Simulation summary

crystal & space group & case & functional & work function Φ [eV] \\
\hline
YPt3Ge & P4mm & (110) surface & r²SCAN+rVV10 & 4.33 \\